Calculated properties

Formula; Space group; Functional; Remark; Energy relative to the P-6m2 order with 12% unlike pairs [meV/atom]
CrMoP₂; P3̄m1; hybrid DFT (HSE06); doubtful: it includes the strain energy of another functional's geometry; -3.238